(XeF2)(N2O4) (P-1) / r²SCAN+rVV10 / xenon electric field gradient (Vzz) 244 ×10²¹ V/m² / ηQ(Xe) 0.03 / absolute value of the nuclear quadrupole coupling constant of xenon 674 MHz / Xe NQR frequency ν_NQR (highest line) 337 MHz / nitrogen electric field gradient (Vzz) -2.96 ×10²¹ V/m² / ηQ(N) 0.28
Zr4Ni (No. 12) / r2SCAN / nickel electric field gradient (Vzz) -1.39 ×10²¹ V/m² / ηQ(Ni) 0.09 / absolute value of the nuclear quadrupole coupling constant of nickel 5.44 MHz / Ni NQR frequency ν_NQR (highest line) 2.72 MHz
Ba2BiCoO6 (No. 139) / r²SCAN+U / barium electric field gradient (Vzz) -2.07 ×10²¹ V/m² / ηQ(Ba) 0.18 / absolute value of the nuclear quadrupole coupling constant of barium 11.8 MHz / Ba NQR frequency ν_NQR (highest line) 5.93 MHz / bismuth electric field gradient (Vzz) 27.6 ×10²¹ V/m² / ηQ(Bi) 0.07
Ba6Te3Se2S (C2/m) / r²SCAN+rVV10 / selenium electric field gradient (Vzz) -1.46 ×10²¹ V/m² / ηQ(Se) 0.31 / sulfur electric field gradient (Vzz) -0.62 ×10²¹ V/m² / ηQ(S) 0.74 / absolute value of the nuclear quadrupole coupling constant of sulfur 1.04 MHz / S NQR frequency ν_NQR (highest line) 0.563 MHz
RbBiIn2I6 (No. 146) / r²SCAN+rVV10 / rubidium electric field gradient (Vzz) 0.22 ×10²¹ V/m² / ηQ(Rb) 0.00 / absolute value of the nuclear quadrupole coupling constant of rubidium 0.725 MHz / Rb NQR frequency ν_NQR (highest line) 0.363 MHz / bismuth electric field gradient (Vzz) -0.74 ×10²¹ V/m² / ηQ(Bi) 0.00
La2CuGe (No. 11) / r2SCAN / copper electric field gradient (Vzz) 7.67 ×10²¹ V/m² / ηQ(Cu) 0.08 / absolute value of the nuclear quadrupole coupling constant of copper 40.8 MHz / Cu NQR frequency ν_NQR (highest line) 20.4 MHz / germanium electric field gradient (Vzz) 2.23 ×10²¹ V/m² / ηQ(Ge) 0.36
BaPd2SnAs (No. 139) / r2SCAN / arsenic electric field gradient (Vzz) 10.0 ×10²¹ V/m² / ηQ(As) 0.00 / absolute value of the nuclear quadrupole coupling constant of arsenic 75.6 MHz / As NQR frequency ν_NQR (highest line) 37.8 MHz
Ag5Al2 (No. 12) / r2SCAN / aluminum electric field gradient (Vzz) 0.14 ×10²¹ V/m² / ηQ(Al) 0.32 / absolute value of the nuclear quadrupole coupling constant of aluminum 0.504 MHz / Al NQR frequency ν_NQR (highest line) 0.148 MHz
ZnSnP2O7 (No. 2) / r2SCAN / zinc electric field gradient (Vzz) -4.31 ×10²¹ V/m² / ηQ(Zn) 0.62 / absolute value of the nuclear quadrupole coupling constant of zinc 12.7 MHz / Zn NQR frequency ν_NQR (highest line) 3.58 MHz / tin electric field gradient (Vzz) -20.7 ×10²¹ V/m² / ηQ(Sn) 0.95
Ti5Sn3O (No. 193) / r2SCAN / tin electric field gradient (Vzz) -15.8 ×10²¹ V/m² / ηQ(Sn) 0.77 / oxygen electric field gradient (Vzz) -0.87 ×10²¹ V/m² / ηQ(O) 0.00 / absolute value of the nuclear quadrupole coupling constant of oxygen 0.540 MHz / O NQR frequency ν_NQR (highest line) 0.162 MHz
Fr2CaZn3F12 (No. 166) / r2SCAN / francium electric field gradient (Vzz) -2.83 ×10²¹ V/m² / ηQ(Fr) 0.00 / calcium electric field gradient (Vzz) 2.16 ×10²¹ V/m² / ηQ(Ca) 0.00 / absolute value of the nuclear quadrupole coupling constant of calcium 2.13 MHz / Ca NQR frequency ν_NQR (highest line) 0.456 MHz
La3Zn3SbSi2O14 (P321) / r2SCAN / lanthanum electric field gradient (Vzz) -12.4 ×10²¹ V/m² / ηQ(La) 0.66 / absolute value of the nuclear quadrupole coupling constant of lanthanum 61.9 MHz / La NQR frequency ν_NQR (highest line) 12.6 MHz / zinc electric field gradient (Vzz) -7.10 ×10²¹ V/m² / ηQ(Zn) 0.15